Compound; System; Functional; Remark; Bader charge on the reacting C atom in the transition state [e]
OH-terminated α-cristobalite SiO2(101) with 4.9 OH nm⁻² as single silanols; "reaction O-Zr(NEtMe)3* + H → O-Zr(NEtMe)2(NMeCHMe)* + H2 (hydrogen abstraction by a radical; following O-H* + Zr(NEtMe)4 → O-Zr(NEtMe)3* + HNEtMe; the grafted Zr is bonded to one O and one OH of the surface), 1.63 nm² cell"; r²SCAN+rVV10; "the saddle may be that of another motion; charges from the smooth valence density"; 0.41